Formula, Space group, System, Theory, Remark, Result, lab value
Ti4Nb3Al9, P4/mmm, "neutral point defect Nb_Al (next to 8 Al and 4 Ti), 32-atom host supercell", GGA-PBEsol, -, density of states within about 0.4 eV of the Fermi level 0.613 states/eV per atom, -
ZrCuSiAs (1 0 0), P4/nmm, film 9.1 angstroms in thickness, optB88-vdW, -, work function 4.51 eV, -
Sn3S2Se4, C2/m, "sheet, 2 layers", HSE06@PBE, -, theoretical band gap 1.68 eV, -
Sr2PdO3 (0 1 0), Immm, film 7.9 angstroms in thickness, HSE06, -, theoretical band gap 1.53 eV, -
AlTaO4 (1 1 0), I41md, film 6.9 angstroms in thickness, GGA-PBEsol, -, surface energy 1.27 J/m², -
Cu6Br2FI3, P31m, -, GGA-PBEsol, -, formation energy -0.32 eV per atom, -
TaTiV2Si8, C222, -, r²SCAN, -, formation energy -0.43 eV per atom, -
ordered Sn0.5Ge0.5Te (0 1 0), Cm, film 4.3 angstroms in thickness, PET-OMat-S (machine-learned potential), -, surface energy 0.16 J/m², -
GeSi2N4, Pm, "point defect Ga_Ge (site 1 of 2), 1 out of 4", GGA-PBEsol, -, substitution energy 1.05 eV, -
Na2GeO3, Cmc21, "Sb substituting for Ge, 1 in 6", HSE06@PBE, -, theoretical widest gap near the Fermi level 2.583 eV; theoretical gap between filled and empty levels 1.186 eV; net spin moment of the cell 1 μB; largest spin moment on one atom 0.152 μB, -
GaAlO3 (0001), R-3, film 8.9 angstroms in thickness, GGA-PBE, -, electron affinity 3.08 eV, -
Si4CGe3, R3m, -, r²SCAN, -, lattice constant a 3.733 Å; lattice constant c 36.77 Å, -
SnSi2 (1 0 0), I-4m2, H-terminated 6.1 Å slab, PET-OMAD-S (machine-learned potential), -, surface energy relative to the bulk and H2 molecules 0.219 J/m², -
B-Nb2O5, C2/c, "W substituting for Nb, 1 in 8", GGA-PBE, "doubtful: the moment doesn't fit the electron count, so bands are partly filled on this k-mesh", net spin moment of the cell 0.593 μB; largest spin moment on one atom 0.214 μB, -
face-centered cubic Pd (0 0 1), -, film 11.6 angstroms in thickness, PET-OMAD-S (machine-learned potential), -, surface energy 1.77 J/m², "Pd (fcc, Fm-3m): mean surface energy 2.1 J/m²"
pyrite-type PdS2, Pa-3, -, GGA-PBE, -, density 5.346 g/cm³; mean distance to the nearest neighbour 2.213 Å; lattice constant a 5.962 Å; mean distance from S to its 4 nearest neighbours 2.412 Å, PdS2 (Pbca): density 4.75 g/cm³
Ge2SSe, -, "neutral Ge vacancy (5-fold site) in a sheet, 36-atom cell", LDA, -, work function 4.95 eV, -
ordered PtGe0.5Si0.5 (0 1 0), P21/m, film 7.3 angstroms in thickness, GGA-PBEsol, -, density of states within about 0.2 eV of the Fermi level 0.380 states/eV per atom, -
ordered Ge0.5Si0.5O2 (1 1 0), C2221, film 10.2 angstroms in thickness, GGA-PBE, doubtful: a label or description may not fit the structure that was computed, surface energy 0.99 J/m², -
CaMgC2N4, C2/m, -, GGA-PBEsol, -, lattice constant a 9.831 Å; lattice constant b 3.447 Å; lattice constant c 6.022 Å, -
ZrIn3CN3, Pm-3m, -, PET-OMat-S (machine-learned potential), -, energy of mixing from In4CN3 and Zr4CN3 in the Pm-3m structure 37.97 meV/atom, -
LiInO2, P4/nmm, "point defect Mn_Li, doped with 25% manganese, biaxially strained by +1.5% in the ordered crystal's own (001) plane", GGA-PBEsol, "doubtful: the moment doesn't fit the electron count, so bands are partly filled on this k-mesh", net spin moment of the cell 4.927 μB; largest spin moment on one atom 4.632 μB, -
Na3AuS2, R-3c, "point defect Zn_Au, 1 out of 4", GGA-PBEsol, -, lattice constant a 7.647 Å; lattice constant c 16.67 Å; change in volume per atom 1.738 %, -
ZnCr2O2Se2, Cm, "neutral Se vacancy (site 1 of 3), 28-atom cell", WC, -, net spin moment of the cell 26 μB; largest spin moment on one atom 3.772 μB, -